DFT results

* Ca₂HfO₄ (Pbam): HSE06 calculated bandgap 5.48 eV
* Mg2Rh (I4/mmm): optB86b-vdW calculated bandgap 0.00 eV